Computed values

GaTaNi2 (P6_3/mmc) / DFT-r2SCAN (remark: metallic, and in good metals electrons carry most of the heat) / bulk-to-shear modulus ratio: 2.19 / longitudinal speed of sound: 5.46 km/s / shear-wave speed c_s: 2.91 km/s / average sound velocity: 3.25 km/s / Debye temperature T_D: 409 K / κ_ph,min: 1.1 W/m-K
PdNiFrF5 (Imma) / r2SCAN+U shifted to the HSE06 gap / long-wavelength refractive index: 1.66 / electronic dielectric constant: 2.74 / n(589 nm): 1.68 / long-wavelength refractive-index anisotropy: 0.048 / Δn at 589 nm: 0.056 / Abbe number V_d: 37
Mo3NbTi2 (Cmmm) / DFT-r2SCAN / 3d-projected local density of states at the Fermi level per eV per titanium atom: 1.23 / 4d-projected local density of states at the Fermi level per eV per niobium atom: 0.69 / 4d-projected local density of states at the Fermi level per eV per molybdenum atom: 1.35
ZnMn2 (I4/mmm) / DFT-r2SCAN / number of electrons in occupied 3d states per Mn atom: 5.7 / occupied Mn 3d band center relative to the Fermi level: -3.35 eV / number of electrons in occupied 3d states per Zn atom: 9.9 / occupied Zn 3d band center relative to the Fermi level: -7.57 eV
AuRh4Ti3 (P4/mmm) / DFT-r2SCAN / average QTAIM charge of Ti: 1.53 e / average QTAIM charge of Rh: -0.97 e / average QTAIM charge of Au: -0.70 e
HfTl2I6 (R-3) / r2SCAN+rVV10 / number of electrons in occupied 6s states per Tl atom: 2.0 / centroid of the occupied Tl 6s PDOS (E_VBM = 0): -4.07 eV / number of electrons in occupied 6p states per Tl atom: 0.9 / number of electrons in occupied 5d states per Hf atom: 2.6 / number of electrons in occupied 5p states per I atom: 5.2 / centroid of the occupied I 5p PDOS (E_VBM = 0): -1.63 eV
W2CrKO8 (P-3m1) / r2SCAN+U / atomic volume: 16 A^3/atom
Ni5SnSb (P4/mmm) / DFT-r2SCAN / closest Ni–Sb contact distance: 2.53 Å / nearest-neighbour spacing d(Ni–Ni): 2.59 Å / closest Ni–Sn contact distance: 2.59 Å
Y8SiTe3Se3 (R-3m) / r2SCAN+rVV10 / interband ε_2 at 0.5 eV: 49 / interband ε_2 at 0.75 eV: 25 / interband ε_2 at 1 eV: 18 / interband ε_2 at 1.25 eV: 14 / interband ε_2 at 1.5 eV: 12 / interband ε_2 at 2 eV: 7.5
Ag8Ca3 (Im-3m) / DFT-r2SCAN / L* (CIELAB colour): 89 / a* coordinate in CIELAB color space: 1 / colour coordinate b*: 3 / chroma C*: 4
AlIn5Mg6 (Immm) / DFT-r2SCAN / L* (CIELAB colour): 93 / a* coordinate in CIELAB color space: -1 / colour coordinate b*: -1 / chroma C*: 1
Ir3Ni (Cmmm) / DFT-r2SCAN / volume magnetization μ_0M: 0.46 T / spin polarization of the density of states at the Fermi level: -24 %
MgNb2Co3Sb3 (Cc) / DFT-r2SCAN / computed band-gap energy: 1.1 eV
Hf2KTe4 (C2/m) / r2SCAN+rVV10 / unscreened Drude plasma energy: 2.76 eV / lowest bare plasma energy over all polarisations: 0.28 eV / lowest plasmon frequency: 0.92 eV / onset of interband transitions: 0.96 eV / optical transparency window width ΔE above the plasmon: 0.04 eV / solar absorptance of an opaque sample: 68 %
Ti2CTe (P6_3/mmc) / DFT-r2SCAN / number of electrons in occupied 5p states per Te atom: 4.4 / occupied Te 5p band center relative to the Fermi level: -4.32 eV
La2TeS2 (P-3m1) / r2SCAN + spin-orbit coupling / magnitude of the valence-band spin splitting: 0.00 meV / valence-band spin-splitting coefficient α: 0.00 eV Å / spin splitting Δ_CB: 0.00 meV / spin-splitting parameter α of the conduction band: 0.00 eV Å
RuSr2Na3O6 (C2/m) / DFT-r2SCAN / size of the Ru NMR quadrupolar coupling C_Q: 16.1 MHz / frequency of the uppermost Ru NQR line: 4.50 MHz
BiZnMg6 (Amm2) / DFT-r2SCAN / size of the Bi NMR quadrupolar coupling C_Q: 74.6 MHz / frequency of the uppermost Bi NQR line: 12.4 MHz
C12H8Cl3NO2S (P-1) / r2SCAN+rVV10 / K_0: 11 GPa
PbBF4Br (C2/m) / DFT-HSE06 / computed band-gap energy: 4.7 eV
AgCuCa (P-6m2) / DFT-r2SCAN / real part ε_1 of the complex permittivity for 633 nm light: -8.5 / ε_2 at 633 nm: 9.5
SrGa2O4 (P21) / DFT-r2SCAN / ΔH_f: -2.5 eV per atom
Sn3InAg4Ca2 (P-4m2) / DFT-r2SCAN / size of the In NMR quadrupolar coupling C_Q: 103 MHz / frequency of the uppermost In NQR line: 17.1 MHz
SnCrBeF6 (P1) / r2SCAN+U+rVV10 / E above hull: 83 meV atom⁻¹ / ρ: 3.97 g/cc / spin-orbit-corrected formation energy per atom: -2.839 eV per atom
CuCa3Ba (Pm-3m) / DFT-r2SCAN / wavelength of the dip in reflectivity: 410 nm / dip reflectivity R_dip: 36 %
Pt6RuFe (C2/m) / DFT-r2SCAN / closest Fe–Pt contact distance: 2.72 Å / closest Ru–Pt contact distance: 2.74 Å
SrNiNpS3 (Cmcm) / DFT-r2SCAN / ΔH_f: -1.8 eV per atom
PuPdPt2 (P4/mmm) / DFT-r2SCAN / real part ε_1 of the complex permittivity for 633 nm light: 25 / ε_2 at 633 nm: 23
Ga2MnSc8 (Immm) / DFT-r2SCAN / density of states at the Fermi level: 0.56 per eV per atom
NiSnGe (F-43m) / DFT-r2SCAN / interband ε_2 at 3 eV: 13 / interband ε_2 at 5 eV: 7.0
AlSbSe3 (Cmc2_1) / r2SCAN + spin-orbit coupling / SOC-corrected r2SCAN band gap: 1.53 eV
Sn3Zn3Sr (R-3m) / DFT-r2SCAN / Bader volume averaged over Sr sites: 20.7 Å³ / Bader volume averaged over Zn sites: 16.9 Å³ / Bader volume averaged over Sn sites: 32.6 Å³